crystal, symmetry, case, theory, result
Y2GeSiO7, Cm, "neutral vacancy on the Si sublattice (V_Si), 55-atom cell", r2SCAN+D3(BJ), computed widest gap in the density of states around EF 2.926 eV; computed E_LUMO − E_HOMO 1.492 eV
CdZnCl2Br2, Cm, "sheet, 2 layers", PBE+D3(BJ), electron affinity (EA) 3.90 eV
Ti3VO8, Cm, -, PET-OMat-S (machine-learned potential), volume per atom 12.2 Å3/atom
MgWO4, I41/amd, "(110) surface, 9.5 Å film", PET-MAD-S 1.6 (machine-learned potential), surface energy 0.59 J/m2
InAl2N3, Cmc21, "Zn substituting for Al (site 2 of 2), 1 in 8", LDA, lattice parameter along the a axis 3.202 angstrom; unit-cell parameter b 16.87 angstrom; c-axis lattice parameter 5.251 angstrom; avg. dopant–NN distance (4 neighbors) 2.006 angstrom; relative change in volume per atom 1.027 %
MoSi5C6, Cm, "P substitutional on C (P_C) (site 6 of 6), 1 in 18", r2SCAN, lattice parameter along the a axis 10.51 angstrom; unit-cell parameter b 3.089 angstrom; c-axis lattice parameter 9.084 angstrom; avg. dopant–NN distance (4 neighbors) 2.280 angstrom; relative change in volume per atom 2.737 %
TiSiGe, Fdd2, "(100) surface, 6.1 Å film", PBEsol, N(E) within ~0.2 eV of EF 0.771 states/eV per atom
ordered LiCl0.75Br0.25, C2/m, "(010) surface, 9.1 Å film", PBEsol, computed lowest direct band-gap energy E_dir 4.744 eV